First-principles data

| compound | case | theory | r(Ti–N_amine) [Å] | bond length R(Ti–O_oxo) [Å] | shortest Ti–O(hydroxide) distance [Å] | max. titanium–hydroxide bond length r(Ti–OH) [Å] | distance between titanium and the coordinated water oxygen [Å] |
|---|---|---|---|---|---|---|---|
| TiO(C2H4NO2)(OH)3(H2O)²⁻ (aq) | distorted octahedral, singlet, ligand bound by 1 amine N; ligand, in any protonation state: glycinate | B3LYP-D4/C-PCM with no outer waters | 2.308 | 1.684 | 1.959 | 1.968 | 2.667 |